Computed values

PtPdGeSi (P2_1/m), (100)-plane biaxial strain: -0.5% by r²SCAN => lattice constant a 5.689 Å, lattice constant b 3.588 Å, lattice constant c 6.111 Å, density 10.71 g/cm³, mean distance to the nearest neighbour 2.449 Å, shortest distance from Si to its first shell of neighbours 2.410 Å
Al4NP2As (Amm2), at 8 GPa by PET-OMat-S (machine-learned potential) => volume 17.0 Å³/atom